Simulation summary

Q: What does r2SCAN+rVV10 give for the reaction MoF6 → MoF4* + F* + F* at a full inhibitor layer of trimethoxy(propyl)silane (bound by Si(nPr)(OMe)3 → SiC5H13O2* + CH2O* + ½ H2; 2.0 per nm²) on bare Mo(110) (1.54 nm² cell) (remark: the inhibitors move aside, over an unknown barrier)?
A: The Bader charge of the reacting F atom at the transition state is -0.71 e.

Task: estimate the r2SCAN+rVV10 result for the reaction F* + MoO2Cl2 → MoO2FCl2* (bound by one of its O in the place of that F) on TiN(111), with a full layer of F in the places of the next N (0.93 nm² cell) (remark: the saddle may be that of another motion).
Answer: Bader charge of the reacting F atom at the transition state -0.74 e, Bader charge of the reacting Mo atom at the transition state 2.33 e and Bader charge of the reacting O atom at the transition state -1.23 e

Q: What does r2SCAN+rVV10 give for the reaction Mo(PhEt)2 → Mo(PhEt)* + PhEt (Mo(PhEt)2 = bis(ethylbenzene)molybdenum) on Al2O3 (amorphous, 7.2 surface F per nm²) (2.22 nm² cell) (remark: one patch of a glass that a learned potential made; the saddle covers only part of the step; the slab has a lower form)?
A: The Bader charge of the reacting F atom at the transition state is -0.88 e and the Bader charge of the reacting Mo atom at the transition state is 1.27 e.

Task: estimate the r2SCAN+rVV10 result for the reaction F* + HfCl4 → Cl* + HfFCl3 at a full inhibitor layer of aniline (bound by aniline → aniline*; 3.3 per nm²) on HfO2 (amorphous, 6.7 surface F per nm²) (1.19 nm² cell) (remark: one patch of a glass that a learned potential made; the slab has a lower form).
Answer: Bader charge of the reacting F atom at the transition state -0.76 e and Bader charge of the reacting Cl atom at the transition state -0.69 e

Q: What does r2SCAN+rVV10 give for the reaction Ru(PhEt)(Et-chd) → Ru(PhEt)* + Et-chd (Ru(PhEt)(Et-chd) = (1-ethyl-1,4-cyclohexadiene)(ethylbenzene)ruthenium) on SiO2 (amorphous, 4.1 surface F per nm²) (1.45 nm² cell) (remark: a structure isn't fully relaxed; an unconfirmed saddle; one patch of a glass that a learned potential made; the slab has a lower form)?
A: The Bader charge of the reacting F atom at the transition state is -0.87 e and the Bader charge of the reacting Ru atom at the transition state is 0.64 e.